TaNbVN3 (space group P3), neutral vacancy on the vanadium sublattice, 36-atom cell, from the pure elements by r²SCAN -> formation enthalpy 4.44 eV
ordered In0.2Al0.8P0.6As0.4 (space group R3m), neutral As-on-P antisite (next to 4 Al), 40-atom cell by r²SCAN -> average outward displacement of the defect's nearest neighbors 0.053 Å, maximum host-atom displacement 0.066 Å
AlAg3 (space group Pm-3m) by EAM (force field) -> mean atomic volume 16.9 Å^3/atom
BiSb3S3Te3, Sn-for-Sb substitution (site 2 of 3) in a sheet, 1 in 6 by PBEsol (remark: doubtful) -> work function φ 5.00 eV